Computed values

Sr2HfRuO6 in C2/m | TPSS (remark: doubtful: it includes the strain energy of another functional's geometry) | formation energy: -2.6 eV per atom